Simulation summary

Compound & System & Functional & Remark & Result \\
\hline
amorphous SiO2 with 4.1 OH per nm² & reaction [CH3O3S]* + MoCl5 → Cl* + [CH3O3S]MoCl4 at a full inhibitor layer of methanesulfonic acid (bound by MeSO3H + OH* → CH3SO3* + H2O; 3.4 per nm²), 1.45 nm² cell & optB88-vdW//r²SCAN+rVV10 & not checked against measurements; a structure isn't fully relaxed; from a constrained structure, not a true saddle; one patch of a glass that a learned potential made; the slab has a lower form & transition-state energy relative to the separated reactants 0.26 eV; activation barrier from the adsorbed state 1.08 eV \\
Ru(0001) (clean surface) & reaction [C6H17N2Si]* + Ta(NMe2)5 → NMe2* + [C6H17N2Si]Ta(NMe2)4* (Ta(NMe2)5 = pentakis(dimethylamido)tantalum) at a full inhibitor layer of bis(dimethylamino)dimethylsilane (bound by SiMe2(NMe2)2 → SiC6H17N2* + ½ H2; 1.9 per nm²), less one molecule per cell,, 1.57 nm² cell & rev-vdW-DF2//r²SCAN+rVV10 & not checked against measurements; a structure isn't fully relaxed; from a constrained structure, not a true saddle & transition-state energy relative to the separated reactants 2.15 eV; activation barrier from the adsorbed state 3.18 eV \\
amorphous Si3N4 with 4.3 NH2 and 4.3 NH per nm², carrying the product of Mo(C6H6)2 → Mo(C6H6)* + C6H6 & reaction Mo(C6H6)* + H2 → MoH(C6H6)* + H* (with that H on an atom that held the fragment, with further changes of bonds), 1.16 nm² cell & rev-vdW-DF2//r²SCAN+rVV10 & not checked against measurements; a lower path may exist; its edge-sharing tetrahedra may be unusually reactive; one patch of a glass that a learned potential made; the precursor's own reaction is doubtful; the slab has a lower form & transition-state energy relative to the separated reactants 1.20 eV \\
W(110) (clean surface) & reaction [C4H10O3P]H* + Hf(OtBu)4 → [C4H10O3P]Hf(OtBu)3* + tBuOH (Hf(OtBu)4 = tetrakis(tert-butoxo)hafnium) at a full inhibitor layer of butylphosphonic acid (bound by BuPO3H2 → PC4H10O3* + ½ H2; 5.4 per nm²), 1.48 nm² cell & rev-vdW-DF2//r²SCAN+rVV10 & not checked against measurements; a lower path may exist; from a constrained structure, not a true saddle & transition-state energy relative to the separated reactants 5.89 eV; activation barrier from the adsorbed state 6.62 eV \\